r²SCAN gives an In atom (bonded to 5 O; 3.57 Å from the defect) at interstitial H (charge +1; as a hydroxyl; nearest metals Zn at 2.5 Å, In at 2.6 Å, In at 2.7 Å, In at 3.1 Å and Zn at 3.1 Å) in amorphous indium zinc oxide with an atomic In:Zn ratio of 2:1 (remark: such values missed their lab check, which had only other elements; a learned potential made the glass; includes a lasting rearrangement of the glass) a ¹¹⁵In quadrupole coupling C_Q (eQV_zz/h) of 277 MHz and a ηQ of 0.36.